Computed values

We ran r²SCAN+rVV10 on a single Pt adatom on monolayer WS2 under 1.5% of biaxial tension and found that its shortest adatom–S bond length at the saddle point of the hop with the lowest activation energy is 2.11 Å, its elevation above the unadsorbed surface's outermost atom at the activated state of the easiest hop is 1.75 Å, its net Bader charge at the saddle point of the lowest-energy hopping path is -0.02 e and its absolute value of the Hirshfeld-projected spin moment on the adatom, easiest-hop TS is 0.00 μ_B.
When a lone O adatom on an octahedrally coordinated (1T) HfS2 monolayer is calculated with r²SCAN+rVV10, the shortest adatom–S bond length at the saddle point of the hop with the lowest activation energy is 1.52 Å, the elevation above the unadsorbed surface's outermost atom at the activated state of the easiest hop is 1.32 Å, the net Bader charge at the saddle point of the lowest-energy hopping path is -1.16 e and the absolute value of the Hirshfeld-projected spin moment on the adatom, easiest-hop TS is 0.00 μ_B.
We ran r²SCAN+rVV10 on a single Co atom adsorbed on the Pt(111) surface at 1/4 ML S coverage (remark: the added element's arrangement is assumed) and found that its adatom–S bond length (shortest) at the most stable site is 2.27 Å, its perpendicular height over the clean surface's highest atom, in the most favorable site is 0.28 Å, its QTAIM (Bader) charge at the minimum-energy site is 0.67 e and its adatom local spin magnetic moment, magnitude, by Hirshfeld analysis at the energetically most favorable site is 2.18 μ_B.
We ran r²SCAN+rVV10 on a lone Os adatom on an octahedrally coordinated (1T) ZrS2 monolayer and found that its shortest adatom–S bond length at the saddle point of the hop with the lowest activation energy is 2.26 Å, its elevation above the unadsorbed surface's outermost atom at the activated state of the easiest hop is 0.10 Å, its net Bader charge at the saddle point of the lowest-energy hopping path is 0.03 e and its absolute value of the Hirshfeld-projected spin moment on the adatom, easiest-hop TS is 0.00 μ_B.